We ran EAM (force field) on orthorhombic Co3Pt3Al2 (Fmmm, no. 69) (remark: doubtful: it relaxed to a cell whose proportions differ from the given one's by over 8%) and found that its shear modulus (Hill average) is 61.11 GPa and its Young's modulus (Hill average) is 166.2 GPa.
We ran PET-OMAD-S (machine-learned potential) on cubic In4SbP3 (P-43m, no. 215) and found that its shear modulus (Hill average) is 27.60 GPa, its Young's modulus (Hill average) is 71.22 GPa, its elastic constant C11 is 81.08 GPa, its elastic constant C12 is 44.37 GPa, its elastic constant C44 is 36.28 GPa and its Poisson's ratio (Hill average) is 0.290.